MgRbSb [P4/nmm], (100) surface plane, 12.1 Å thick film by DFT (LDA) => E_vac − E_CBM 2.92 eV
Fe2TlSnO6 [R3], As substituting for Sn, 1 in 4 by hybrid DFT (HSE06) => largest on-site spin moment 4.089 μB
CrCo4 [I4/m], (110) surface, 11.6 Å film by DFT (r2SCAN) (remark: doubtful) => theoretical E_gap 0.00 eV
Pt8Ge [I4/mmm] by MACE-MPA-0 (machine-learned potential) => formation enthalpy -0.10 eV/atom
CaAgBi [Cmc21], neutral Ag vacancy, 24-atom cell by BLYP => theoretical HOMO-LUMO gap 0.000 eV
Cu3AgNi [R3m], (11-20) surface plane, 6.5 Å thick film by EAM (force field) => surface energy γ 1.44 J m-2
Pt3SnS8, ultrathin sheet by TASK => E_vac − E_VBM 6.52 eV
Al4In2PAs5 [Cm] by hybrid DFT (HSE06) => theoretical largest eigenvalue gap in the neighborhood of the Fermi level 1.954 eV, theoretical HOMO-LUMO gap 1.954 eV
NiMoB2, slab model of the (001) surface, approximately 13 Å thick, indexed in the ordered unit cell, with Co on the outermost Ni sites by DFT-PBEsol => magnetic moment 0.04 Bohr magnetons per atom
Y3Pd2Al7 [R-3m] by optB88-vdW (remark: doubtful: it includes the strain energy of another functional's geometry) => formation enthalpy -0.73 eV/atom
Mo2S3Te [C2/m] by r²SCAN+D3(BJ) => directionally averaged hole effective mass (harmonic mean) 0.985 m_e
chalcopyrite ZnSiP2 [I-42d] by DFT-PBEsol => theoretical largest eigenvalue gap in the neighborhood of the Fermi level 1.161 eV, theoretical HOMO-LUMO gap 1.161 eV [experimental value: band gap = 2.07 eV (chalcopyrite, pseudodirect)]
K2RbP [Fm-3m], (110) surface plane, 8.4 Å thick film by HISS => E_vac − E_VBM 2.72 eV
MgAl2O4 [Cmcm], Hg substituting for Al, 1 in 12 by hybrid DFT (HSE06) => unit cell dimension a 2.821 angstrom, unit-cell parameter b 9.285 angstrom, length of lattice vector c 9.445 angstrom, average bond length at the dopant site (6 nearest neighbors) 2.174 angstrom, change in average atomic volume 4.102 %
InYSe3 [R3m] by rVV10 => lowest zone-centre optic mode frequency (negative when imaginary) 29.42 cm^-1
ZrHfSe3Te [P-3m1], neutral missing Zr atom (VZr), 36-atom cell, chemical potentials of the pure elements by OFR2 (remark: doubtful: it includes the strain energy of another functional's geometry) => E_form 4.95 eV
MoCs2O2S2 [C2/c], (001) surface plane, 4.4 Å thick film by DFT-PBEsol => theoretical minimum direct energy gap 2.651 eV
Pd9Au2Ag [P4/mmm], neutral Pd vacancy (site 4 of 4), 24-atom cell, from the pure elements by DFT (r2SCAN) => E_form 1.12 eV
Al4Ca3SrO10 [P1] by rigid-ion Morse (force field) (remark: doubtful: the cell and its end members may not have kept one structure) => ΔH_mix relative to Ca2Al2O5 (Ima2) and Sr2Al2O5 (Ima2) 4.336 meV atom⁻¹
NiPt2Fe [P4/mmm], neutral missing Ni atom (VNi), supercell size: 32 atoms by DFT (r2SCAN) => DOS near EF (about ±0.4 eV) 0.637 states/eV per atom, spin polarisation in the vicinity of the Fermi level -53.89 %, net μ_spin per cell 40.21 μB, largest on-site spin moment 3.456 μB
Mo3W2S2Se8, Ta substituting for W (TaW) (next to 6 Se) in a sheet, 16.7% Ta doping by hybrid DFT (HSE06) => theoretical largest eigenvalue gap in the neighborhood of the Fermi level 1.827 eV, theoretical HOMO-LUMO gap 0.000 eV
Ga4HgSb4Se [Cm], S substituting for Sb (SSb) (site 4 of 4), on 1 of 12 sublattice sites by r²SCAN+SOC (remark: doubtful: it includes the strain energy of another functional's geometry) => energy of substitution 0.27 eV
MnS2O6F2 [P-3], ultrathin sheet, layer number N = 1 by r²SCAN+rVV10 => energy of cleavage 0.19 J m-2
Rb2PbO3 [Pnma], (110) surface, 7.9 Å film by DFT (LDA) => E_vac − E_CBM 2.90 eV
Zn8S4Se3Te [Pmm2], neutral missing Se atom (VSe) (site 2 of 2), 32-atom cell, chemical potentials of the pure elements by OFR2 (remark: doubtful: it includes the strain energy of another functional's geometry) => E_form 3.69 eV
MnFe2Al3 [P4/mmm] by rev-vdW-DF2 (remark: doubtful: it includes the strain energy of another functional's geometry) => formation enthalpy -0.33 eV/atom
ZnTe2V2O10 [P-1], neutral missing Te atom (Va_Te), 30-atom cell, chemical potentials of the pure elements by DFT (r2SCAN) => E_form 6.19 eV
CuIrTi6 [Pm-3] by PBEsol+DMFT => largest long-lived d-shell local moment in the paramagnetic state 0.242 μB, largest instantaneous d-electron local moment 1.654 μB, m*/m_band 1.234
RuNiAl12 [Amm2], neutral Al vacancy (next to 9 Al, 1 Ni and 1 Ru), 28-atom cell, from the pure elements by DFT (r2SCAN) (remark: doubtful: a label or description may not fit the structure that was computed) => E_form -0.10 eV
MgSrBaAs2 [Cmc21], (100) surface plane, 4.5 Å thick film by HLE16 => E_vac − E_VBM 3.02 eV
Ta2WSe2Te4 [P3m1], neutral Ta vacancy (site 2 of 2), 36-atom cell, from the pure elements by hybrid DFT (HSE06) (remark: doubtful: it includes the strain energy of another functional's geometry) => E_form 2.04 eV
AlCaSi [I41md], (100) surface plane, 12.6 Å thick film by DFT-PBEsol => surface energy γ 1.01 J m-2